First-principles data

Al3NPAs [P3m1], at 8 GPa by r2SCAN => volume strain ε_V -6.758 %
α-B₆O, at 4 GPa by PBEsol => lowest ω_opt(Γ) (< 0 if imaginary) 374.0 1/cm, average κ_L at room temperature 257.2 W m-1 K-1, phonon thermal conductivity κ_ph in the plane normal to c at room temperature 282.2 W m-1 K-1, lattice thermal conductivity parallel to c (300 K) 207.0 W m-1 K-1, Tr(κ_L)/3 at room temperature with zero isotopic mass variance 295.5 W m-1 K-1
Sr2MnSnO6 [I4/m] by WC => largest single-site spin moment (m_max) 2.632 μ_B
Ni₂V₃ [I4/mmm], -1% uniaxial strain along [001] by vdW-DF3-opt1 => average volume per atom 12 A^3/atom
AlCoIrTi [F-43m], at 12 GPa by PBEsol => average volume per atom 13 A^3/atom
CoLa₆O₁₂ [R-3] by HSE06 => orientationally averaged effective hole mass (harmonic average) 3.122 m_e, largest single-site spin moment (m_max) 2.507 μ_B
TaTiB4 [Pmma], 2 + 2 superlattice by r2SCAN => average distance from Ta to its 12 nearest neighbors 2.412 angstrom
Al₂Cd₂S₆Zn [P1] by r2SCAN => static dielectric constant 8
BiIn₄Sb₃ [P-43m], +1.6% uniaxial strain along [001] by vdW-DF2 => average volume per atom 41 A^3/atom
BaNiPdSi [R3m] by HSE06 => formation energy per atom -0.6 eV atom⁻¹
Ca4MgTe5 [Immm], +2% biaxial strain in the (001) plane by r2SCAN (remark: without LO-TO splitting) => highest optical phonon frequency at Γ 212 1/cm
CuPt₂Zn [I-4m2] by r2SCAN => electronic DOS in a window of about ±0.2 eV centered on the Fermi energy 0.587 states/eV per atom, average v_F 4.570 10⁵ m/s, Drude ħω_p (rms average over x, y and z) 5.512 eV, free-carrier plasma energy in the ab plane 5.314 eV, intraband plasma frequency ω_p (E ∥ c) 5.889 eV, orientationally averaged ρλ figure of merit 9.775 10⁻¹⁶ Ω m²